First-principles data

With r2SCAN meta-GGA, we obtain for orthorhombic Ba3B2N4 (barium nitridoborate) (Immm) an electron mass (along b) of 0.88 m_e, an electron mass (along a) of 0.95 m_e and an electron mass (along c) of 2.0 m_e. Calculations on trigonal RaMg2Sb2 (P-3m1) with r2SCAN+rVV10 yield an electron mass (in the ab plane) of 0.26 m_e and an electron mass (along c) of 1.4 m_e. With r2SCAN+rVV10, we obtain for monoclinic Rb2BaThSe4 (P2/m) an electron mass (along b) of 0.50 m_e, an electron mass (along [101]) of 0.67 m_e and an electron mass (at 2° from [10−1]) of 2.5 m_e. With r2SCAN+U, we obtain for rhombohedral NiIrF6 (R-3) an electron mass (in the ab plane) of 24 m_e and an electron mass (along c) of 12 m_e. Calculations on LiAgSnCl4 (Imma) with r2SCAN+rVV10 yield an electron mass (along a) of 0.60 m_e, an electron mass (along b) of 0.98 m_e and an electron mass (along c) of 1.8 m_e. With r2SCAN meta-GGA, we obtain for orthorhombic RbOCN (rubidium cyanate) (Ima2) an electron mass (along a) of 0.54 m_e, an electron mass (along b) of 0.59 m_e and an electron mass (along c) of 0.60 m_e. With r2SCAN+rVV10, we obtain for C10H8Cl2N2OSV (P-1) an electron mass (along [1−10]) of 3.7 m_e and an electron mass (at 5° from c) of 20 m_e. Calculations on MgV2Br6 (C2/m) with r2SCAN+U+rVV10 yield an electron mass (along b) of 1.5 m_e, an electron mass (at 2° from a) of 2.9 m_e and an electron mass (at 2° from the normal to the ab plane) of 39 m_e. Calculations on RbZnBe3F9 (P-6c2) with r2SCAN meta-GGA yield an electron mass (in the ab plane) of 0.64 m_e and an electron mass (along c) of 0.61 m_e. With r2SCAN+rVV10, we obtain for Rb3AgI2 (I4/mmm) an electron mass (in the ab plane) of 0.37 m_e. With r2SCAN+rVV10, we obtain for KGe2Se4 (Cm) an electron mass (at 9° from c) of 0.41 m_e, an electron mass (at 9° from the normal to the bc plane) of 0.51 m_e and an electron mass (along b) of 1.1 m_e. With r2SCAN+rVV10, we obtain for monoclinic CsRbSiTe2S (C2/m) an electron mass (at 14° from [101]) of 0.77 m_e, an electron mass (along b) of 1.2 m_e and an electron mass (at 9° from [10−1]) of 1.9 m_e. With r2SCAN meta-GGA, we obtain for monoclinic RuPS (P2_1/c) an electron mass (at 18° from the normal to the bc plane) of 0.70 m_e, an electron mass (at 18° from c) of 2.0 m_e and an electron mass (along b) of 2.9 m_e. With r2SCAN+rVV10, we obtain for monoclinic Cs2TlBr3 (C2/m) an electron mass (at 9° from a) of 0.58 m_e, an electron mass (along b) of 0.61 m_e and an electron mass (at 9° from the normal to the ab plane) of 0.89 m_e. With r2SCAN meta-GGA, we obtain for monoclinic RuSbTe (P2_1) an electron mass (along b) of 1.4 m_e, an electron mass (at 5° from [10−1]) of 1.4 m_e and an electron mass (at 5° from [101]) of 2.9 m_e. Calculations on hexagonal Ba5V3O12F (P6_3/m) with r2SCAN meta-GGA yield an electron mass (in the ab plane) of 47 m_e and an electron mass (along c) of 5.9 m_e. Calculations on triclinic PbHCl3 (P-1) with r2SCAN+rVV10 yield an electron mass (at 17° from b) of 0.66 m_e, an electron mass (at 17° from [101]) of 1.5 m_e and an electron mass (at 25° from [11−1]) of 4.8 m_e. Calculations on tetragonal KAlPo2 (I4/mcm) with r2SCAN+rVV10 yield an electron mass (in the ab plane) of 0.33 m_e and an electron mass (along c) of 0.29 m_e. With r2SCAN+U, we obtain for ZrVO4 (I41md) an electron mass (in the ab plane) of 1.7 m_e and an electron mass (along c) of 1.7 m_e. With r2SCAN meta-GGA, we obtain for Na2PrDyO4 (I-4m2) an electron mass (in the ab plane) of 0.46 m_e and an electron mass (along c) of 0.34 m_e. Calculations on Yb2Co3O8 (C2) with r2SCAN+U yield an electron mass (at 5° from a) of 50 m_e. Calculations on monoclinic MgCd2Br6 (C2/m) with r2SCAN+rVV10 yield an electron mass (at 8° from the normal to the ab plane) of 0.31 m_e, an electron mass (along b) of 0.32 m_e and an electron mass (at 8° from a) of 0.40 m_e. Calculations on monoclinic K3SmHo2Te6 (C2/m) with r2SCAN+rVV10 yield an electron mass (along b) of 0.41 m_e, an electron mass (along a) of 0.41 m_e and an electron mass (normal to the ab plane) of 0.73 m_e. Calculations on tetragonal Cu4Te5O12Cl4 (P4/n) with r2SCAN meta-GGA yield an electron mass (in the ab plane) of 43 m_e and an electron mass (along c) of 39 m_e.